First-principles data

| formula | symmetry | system | method | remark | a_iso(⁷³Ge) [MHz] | uniaxial part (A∥ − A_iso)/2 of the Ge-73 hyperfine tensor [MHz] |
|---|---|---|---|---|---|---|
| zinc-blende SiGe | F-43m | B on Ge's site next to a vacancy of Si, an ordered alloy, charge 0, spin 1/2, about Cs symmetry, nucleus: Ge with 4 Si at 2.40 to 2.41 Å, 3.95 Å from the atom with the most spin, mean of 2 alike | hybrid DFT (HSE06) | the isotropic part lacks core polarization | -11.5 | -2.12 |